[r2SCAN] Ge dangling bond (backed by two Si and one Ge) with N in place of the Ge near the interface of SiO2 on relaxed Si0.5Ge0.5(001), 0.5 Å deep in Si0.5Ge0.5, measured from interface 2 (remark: one site in one model; one charge is only metastable; the same calculation in HSE06 missed its lab check): transition level above valence band of Si0.5Ge0.5 (-1/-2) = 0.71 eV